With DFT-r2SCAN, we obtain for La8P4Se2S (space group C2/m) a heat of formation of -1.93 eV per atom. Calculations on HfGeN2O (space group Cc) with HSE03 yield a calculated electronic band gap of 4.56 eV. Calculations on AuAsTe (space group C2/m) with MS0 yield a N(E) within ~0.2 eV of E_F of 0.290 states/eV per atom. Calculations on the (100) surface of Pd2Au2Ag3 (space group C2/m) (8.8 Å thick) with optB86b-vdW yield a work function of 4.78 eV. With PET-MAD-S 1.6 (machine-learned potential), we obtain for the Pb(Ba) defect in BaHgSnS4 (space group Ama2) (sublattice concentration 1/4) a substitutional energy of 4.28 eV. Calculations on a neutral Co-on-Fe antisite (next to 8 Fe) in Fe6CoNi (space group R-3m) (32-atom cell, from the pure elements) with DFT-r2SCAN yield a defect formation enthalpy ΔH_f of -0.48 eV. With DFT-PBEsol, we obtain for Pb substituting for In (site 2 of 2) in ScIn2N3 (space group Cc) (1 in 12) a substitutional energy of 1.92 eV. Calculations on the (100) surface of RhCo5Ni2 (space group Pmmn) (4.0 Å film) with DFT-r2SCAN yield a work function of 5.01 eV. Calculations on a neutral H interstitial in Pd7Ni (space group Fm-3m) (32-atom cell) with r2SCAN+rVV10 (remark: doubtful) yield a M_tot per cell of 12.79 Bohr magnetons. Calculations on the neutral V(Si) defect (next to 8 Ni and 1 Pt) in PtNi3Si2 (space group P4mm) (simulation box of 24 atoms) with DFT-r2SCAN yield a N(E) within ~0.4 eV of E_F of 0.458 states/eV per atom. With DFT-r2SCAN, we obtain for Ba4ZnAl (space group P4/mmm) a length of lattice vector a of 4.180 Å and a c of 15.45 Å. Calculations on Zr2VMo2Ir (space group Cmcm) with PET-OMAD-S (machine-learned potential) yield a Voigt–Reuss–Hill shear modulus of 58.19 GPa, a Young's modulus E in the Hill approximation of 157.9 GPa, a highest zone-center phonon frequency of the computed cell of 318.8 1/cm, an energy of mixing ΔE_mix (reference states: Zr2V3Ir and Zr2Mo3Ir, both in space group P63/mmc) of -25.90 meV/atom, a VRH Poisson's ratio of 0.356 and a polycrystalline longitudinal sound velocity of 5.069 km s⁻¹. Calculations on an atomically thin sheet of MoReS4 (space group Pm) (1 monolayer) with HSE06+D3(BJ) yield a CBM depth below vacuum of 4.23 eV. With optB88-vdW, we obtain for BaAu2AlSn (space group P4/nmm) a N(E) within ~0.4 eV of E_F of 0.475 states/eV per atom. With r2SCAN+rVV10, we obtain for the S(O) defect (next to 2 Nb and 1 V) in VNbO4 (space group P2/c) (sublattice concentration 1/16) (remark: doubtful: it includes the strain energy of another functional's geometry) a substitutional energy of 4.14 eV. With HSEsol, we obtain for a (110) film of AuAg4 (about 9 Å thick ({210} on the underlying cubic axes), with In for the outermost Ag) a calculated electronic band gap of 0.00 eV. Calculations on the Pt(Rh) defect in Hf3Rh2In3 (space group P-62m) (sublattice concentration 1/6) with DFT-r2SCAN yield a substitutional energy of -0.43 eV. With SevenNet-0 (machine-learned potential), we obtain for Fe substituting for Sb (next to 3 Se and 3 Te) in Sb2Se2Te (space group R3m) (1 in 14) (remark: doubtful: it includes the strain energy of another functional's geometry) a substitutional energy of 0.84 eV. With DFT-PBEsol, we obtain for ordered Zr2.5Ti1.5CoAg3 (space group I4mm) a magnetic moment per atom of 0.10 Bohr magnetons per atom. With r2SCAN-L, we obtain for VIr2Al8 (space group Immm) a N(E) within ~0.4 eV of E_F of 0.209 states/eV per atom. With LAK, we obtain for the neutral As(In) defect (site 4 of 6) in In6P3AsSb2 (space group Pm) (simulation box of 24 atoms) a M_tot per cell of 0.071 Bohr magnetons and a maximum site-projected spin moment of 0.012 Bohr magnetons. With DFT-PBEsol, we obtain for Zn substituting for Au in Fr4AuBr3 (space group Cmmm) (1 in 4) a M_tot per cell of 1 Bohr magnetons and a maximum site-projected spin moment of 0.292 Bohr magnetons. Calculations on NbRu3Ni2Al4 (space group Amm2) with SevenNet-0 (machine-learned potential) yield a lowest zone-center optical phonon frequency (negative if imaginary) of 65.55 1/cm. Calculations on the (110) surface of SrCu3Ge2 (space group C2/m) (7.8 Å thick) with WC yield a work function of 3.14 eV. With DFT-HSE06, we obtain for the neutral Pb(Te) defect in Pb3SnSe3Te (space group P4mm) (32-atom cell, chemical potentials of the pure elements) (remark: doubtful: it includes the strain energy of another functional's geometry) a defect formation enthalpy ΔH_f of 1.65 eV. With HSE12s, we obtain for the (11-20) surface of ordered InAs0.2Sb0.8 (space group R-3m) (6.3 Å thick) a calculated electronic band gap of 0.00 eV. With DFT-PBEsol, we obtain for PuCo2Si2 (space group Fmmm) a N(E) within ~0.4 eV of E_F of 1.724 states/eV per atom and a maximum site-projected spin moment of 4.626 Bohr magnetons. With PET-OMat-S (machine-learned potential), we obtain for a neutral S vacancy (site 2 of 3) in TiPtS3Se (space group Cm) (36-atom cell, from the pure elements) (remark: doubtful: it includes the strain energy of another functional's geometry) a defect formation enthalpy ΔH_f of 1.42 eV. Calculations on the neutral V(F) defect (site 1 of 3) in Sc2InF7 (space group Cmmm) (simulation box of 30 atoms) with DFT-PBEsol yield a M_tot per cell of 1 Bohr magnetons and a maximum site-projected spin moment of 0.128 Bohr magnetons. Calculations on BaCaAuO2Cl (space group P2/m) with DFT-PBEsol yield a mean atomic volume of 21.8 Å^3/atom. With SevenNet-0 (machine-learned potential), we obtain for the neutral O(i) defect in ordered Sn0.5Si3.5Ge3C (space group Imm2) (32-atom cell, chemical potentials of the pure elements) (remark: doubtful: it relaxed to a cell whose proportions differ from the given one's by over 8%) a defect formation enthalpy ΔH_f of -2.20 eV. With DFT-r2SCAN, we obtain for ordered Sr0.75Ca0.25PdP (space group Pmm2) a mass density of 5.481 g/cc, a nearest-neighbor distance averaged over all atoms of 2.653 Å, a length of lattice vector a of 4.387 Å, a unit-cell edge length b of 8.245 Å, a c of 7.141 Å and an average nearest-neighbor distance around Ca (CN = 10) of 3.215 Å.